Simulation summary

Within r²SCAN+D3(BJ), Hf<sub>4</sub>N<sub>4</sub>At<sub>3</sub>Br (space group Fmm2, no. 42) is found to have a ΔH<sub>f</sub> of -1.8 eV/atom. Within DFT (LDA), ordered Hf<sub>0.2</sub>Ti<sub>0.8</sub>S<sub>0.8</sub>Se<sub>1.2</sub> (space group P3m1, no. 156) (remark: doubtful: it includes the strain energy of another functional's geometry) is found to have a ΔH<sub>f</sub> of -1.3 eV/atom. Within PET-MAD-S 1.6 (machine-learned potential), SrZn2GaSn (space group Imm2) is found to have a ΔH<sub>f</sub> of -0.4 eV/atom. CaCdAg<sub>4</sub>S<sub>4</sub> (calcium cadmium silver sulfide) (space group C2/m, no. 12) was studied in DFT (LDA), where its ΔH<sub>f</sub> equals -0.7 eV/atom. Within optB88-vdW, Cs<sub>2</sub>CaTeS (space group Ima2, no. 46) is found to have a ΔH<sub>f</sub> of -1.5 eV/atom. LaRhSi<sub>2</sub> (lanthanum rhodium silicide) (space group R-3m, no. 166) was studied in r²SCAN+rVV10 (remark: doubtful: it includes the strain energy of another functional's geometry), where its ΔH<sub>f</sub> equals -1.0 eV/atom. ordered AuGaSe<sub>0.5</sub>Te<sub>1.5</sub> (space group C2, no. 5) was studied in DFT-HSE06, where its ΔH<sub>f</sub> equals -0.3 eV/atom. HfMo<sub>2</sub>SiC<sub>4</sub> (space group P3m1, no. 156) was studied in SevenNet-l3i5 (machine-learned potential) (remark: doubtful: it relaxed to a cell whose proportions differ from the given one's by over 8%), where its ΔH<sub>f</sub> equals 0.1 eV/atom. AgHg2InSe3S (space group Cm) was studied in AM05 (remark: doubtful: it includes the strain energy of another functional's geometry), where its ΔH<sub>f</sub> equals -0.3 eV/atom. NbSn<sub>2</sub>PtTe<sub>8</sub> (niobium tin platinum telluride) (space group P2/m, no. 10) was studied in LDA+SOC (remark: doubtful: it includes the strain energy of another functional's geometry), where its ΔH<sub>f</sub> equals -0.2 eV/atom. ordered Ta<sub>0.5</sub>Nb<sub>0.5</sub> (space group Fd-3m, no. 227) was studied in LAK, where its ΔH<sub>f</sub> equals 0.0 eV/atom. Mg<sub>2</sub>AsN<sub>3</sub> (space group Cmc2<sub>1</sub>, no. 36) was studied in r²SCAN+SOC (remark: doubtful: it includes the strain energy of another functional's geometry), where its ΔH<sub>f</sub> equals -0.7 eV/atom. TiNbGe4 (space group F222) was studied in DFT-r2SCAN, where its ΔH<sub>f</sub> equals -0.4 eV/atom. Ca<sub>3</sub>SiO (space group Imma, no. 74) was studied in SCAN (remark: doubtful: it includes the strain energy of another functional's geometry), where its ΔH<sub>f</sub> equals -1.6 eV/atom. Within MACE-MPA-0 (machine-learned potential), Ti<sub>2</sub>SnN (titanium tin nitride) (space group P6<sub>3</sub>/mmc, no. 194) is found to have a ΔH<sub>f</sub> of -1.1 eV/atom. the Sc-Pd-Pt compound Sc<sub>3</sub>Pd<sub>2</sub>Pt (space group P4/mmm, no. 123) was studied in DFT-r2SCAN, where its ΔH<sub>f</sub> equals -1.1 eV/atom. Within PBEsol+D3(BJ)-ATM, Hf<sub>3</sub>SnS<sub>8</sub> (hafnium tin sulfide) (space group P2, no. 3) is found to have a ΔH<sub>f</sub> of -1.3 eV/atom. Within DFT-r2SCAN, ordered AlAs<sub>0.75</sub>Sb<sub>0.25</sub> (space group P-4m2, no. 115) is found to have a ΔH<sub>f</sub> of -0.5 eV/atom. the Fe-Mn-Co-Al compound Fe<sub>2</sub>MnCo<sub>5</sub>Al<sub>4</sub> (space group I4/mmm, no. 139) was studied in MACE-MPA-0 (machine-learned potential), where its ΔH<sub>f</sub> equals -0.3 eV/atom. Pb6SeSTe4 (space group C2/m, No. 12) was studied in optB88-vdW (remark: doubtful: it includes the strain energy of another functional's geometry), where its ΔH<sub>f</sub> equals -0.5 eV/atom. Within DFT-r2SCAN, Ti<sub>2</sub>IrSi<sub>2</sub> (titanium iridium silicide) (space group Immm, no. 71) is found to have a ΔH<sub>f</sub> of -0.9 eV/atom. Ta<sub>2</sub>RuV<sub>2</sub>N<sub>5</sub> (tantalum ruthenium vanadium nitride) (space group P3m1, no. 156) was studied in DFT-PBEsol, where its ΔH<sub>f</sub> equals -0.9 eV/atom. In<sub>2</sub>SnTe<sub>4</sub>S (space group P1, no. 1) was studied in PET-OMAD-S (machine-learned potential), where its ΔH<sub>f</sub> equals -0.2 eV/atom. Within SCAN, HfPdSi (hafnium palladium silicide) (space group C2/m, no. 12) (remark: doubtful: it includes the strain energy of another functional's geometry) is found to have a ΔH<sub>f</sub> of -0.9 eV/atom. the Ta-Ti-W compound TaTiW<sub>8</sub> (space group P-1, no. 2) was studied in PET-OMAD-S (machine-learned potential), where its ΔH<sub>f</sub> equals -0.1 eV/atom. Within r²SCAN+SOC, ordered Sn<sub>0.2</sub>Si<sub>0.8</sub>C (space group Imm2, no. 44) is found to have a ΔH<sub>f</sub> of -0.1 eV/atom. Cr3Si-type Nb<sub>3</sub>Rh was studied in DFT-PBEsol, where its ΔH<sub>f</sub> equals -0.3 eV/atom. Within BEEF-vdW, the Ca-La-Hg compound CaLa<sub>2</sub>Hg<sub>3</sub> (space group P4/mmm, no. 123) is found to have a ΔH<sub>f</sub> of -0.4 eV/atom. the Hf-V-In compound HfV<sub>2</sub>In<sub>4</sub> (space group I4/mmm, no. 139) was studied in DFT-r2SCAN, where its ΔH<sub>f</sub> equals 0.1 eV/atom. Within MACE-MPA-0+D3(BJ) (machine-learned potential), La<sub>2</sub>LuAlO<sub>6</sub> (lanthanum lutetium aluminum oxide) (space group P2<sub>1</sub>/c, no. 14) is found to have a ΔH<sub>f</sub> of -3.7 eV/atom. Within DFT-r2SCAN, L10 ZnPt (space group P4/mmm) is found to have a ΔH<sub>f</sub> of -0.6 eV/atom. Within DFT-r2SCAN, the Ta-V-Nb-Ru compound Ta<sub>3</sub>VNb<sub>2</sub>Ru<sub>2</sub> (space group Fmmm, no. 69) is found to have a ΔH<sub>f</sub> of -0.3 eV/atom.